- Sn4SbTe3 [I4/mmm], (001) slab: r2SCAN+rVV10 surface energy 0.38 J/m²
- Ba3Mo2O9 [R-3c], (11-26) surface: r2SCAN surface energy 0.58 J/m²
- Sr5Mo2N7 [P-1], (010) slab: r2SCAN surface energy 0.91 J/m²
- Sn3GeO8 [Immm], (031) slab: r2SCAN (remark: may be polar) surface energy 1.51 J/m²
- Eu2SiO4 [Pnma], (011) surface: r2SCAN surface energy 0.87 J/m²
- SmInS3 [Pnma], (100) slab: r2SCAN surface energy 0.29 J/m²
- merwinite (Ca3MgSi2O8), (10-2) slab: r2SCAN surface energy 1.23 J/m²
- TmAuGa2 [Cmcm], (112) slab: r2SCAN surface energy 1.07 J/m²